Calculated properties

Hg2As2O3 (I213)
functional: HSE06+D3
ρ_calc: 6.64 g/cc
E_compound − E_competing phases: 140 meV atom⁻¹